Calculations on rocksalt lead(II) selenide (biaxially strained by +0.75% in the (001) plane) with GGA-PBE yield an orientationally averaged effective hole mass (harmonic average) of 0.118 mₑ, a strain energy of 1.275 meV per atom and a half-trace of the in-plane stress tensor (compression negative) of 0.892 GPa. In the lab, unstrained PbSe (Fm-3m) shows a hole mass of 0.34 m_e (weighted average).

Calculations on cubic calcium difluoride (biaxially strained by -2% in the (001) plane) with LDA yield an orientationally averaged effective hole mass (harmonic average) of 1.916 mₑ.

Calculations on alpha-beryllium sulphate with GGA-PBEsol (remark: doubtful) yield an orientationally averaged effective hole mass (harmonic average) of 4.727 mₑ.

With LDA, we obtain for MgGeN2 in P3m1 (remark: doubtful: the gap is so narrow that the bands may be inverted) an orientationally averaged effective hole mass (harmonic average) of 0.415 mₑ.